{"formula": "Se4I4BrCl3", "sg": "P1", "xc": "LDA", "remark": "doubtful: it includes the strain energy of another functional's geometry", "ΔE_mix vs. P1 SeICl and P1 SeIBr [meV atom⁻¹]": 2.609}
{"formula": "BrClI2Se2", "sg": "P1", "xc": "r2SCANh", "remark": "doubtful: it includes the strain energy of another functional's geometry", "ΔE_mix vs. P1 SeICl and P1 SeIBr [meV atom⁻¹]": 0.561}